Simulation summary

## langasite Ba₃Co₃(TeO₆)(PO₄)₂
r2SCAN+U results
largest spin moment within a sphere: 2.49 μB

## SrCoWO₆ (space group No. 5)
r2SCAN+U results
largest spin moment within a sphere: 0.97 μB

## Cr₃NiB₂ (space group No. 42)
r2SCAN meta-GGA results
largest spin moment within a sphere: 1.65 μB

## VIr3In2 (space group P4/mmm)
r2SCAN meta-GGA results
largest spin moment within a sphere: 0.87 μB

## CoGeOSe (space group No. 29)
r2SCAN meta-GGA results
largest spin moment within a sphere: 2.22 μB
best other order less best altermagnet: -17 meV per magnetic atom

## Sc₆Co₂Ir (space group No. 71)
r2SCAN meta-GGA results
largest spin moment within a sphere: 0.76 μB

## YMn4Ga8 (space group I4/mmm)
r2SCAN meta-GGA results
largest spin moment within a sphere: 3.27 μB
best other order less best altermagnet: -37 meV per magnetic atom

## C₁₀H₁₀Cl₄MnN₂ (space group No. 15)
r2SCAN+rVV10 results
largest spin moment within a sphere: 4.42 μB

## Ag₂MgNiF₆ (space group No. 225)
r2SCAN+U results
largest spin moment within a sphere: 1.75 μB

## Y2MnSnO6 (space group R3)
r2SCAN+U results
largest spin moment within a sphere: 4.19 μB

## Ti₃PdPt₂In₂Al (space group No. 38)
r2SCAN meta-GGA results
largest spin moment within a sphere: 0.56 μB

## Ti3WMn2 (space group P4/mmm)
r2SCAN meta-GGA results
largest spin moment within a sphere: 3.18 μB

## Ba₆Fe₈S₁₅ (space group No. 87)
r2SCAN meta-GGA results
largest spin moment within a sphere: 3.31 μB
best other order less best altermagnet: -5.1 meV per magnetic atom

## Gd3AlC (space group Pm-3m)
r2SCAN meta-GGA results
largest spin moment within a sphere: 7.00 μB

## InHfIrO₆ (space group No. 102)
r2SCAN meta-GGA results
largest spin moment within a sphere: 0.80 μB
best other order less best altermagnet: -22 meV per magnetic atom

## BaPdO(AsO₄) (space group No. 15)
r2SCAN meta-GGA results
largest spin moment within a sphere: 0.20 μB
mean spin splitting in the top 1 eV of filled states: 0.026 eV
mean spin splitting in the bottom 1 eV of empty states: 0.017 eV
best other order less best altermagnet: -0.2 meV per magnetic atom